Formula, Space group, Functional, Average volume per atom [Å3/atom]
Au2SnCuIn2, P-4m2, PBEsol, 21.7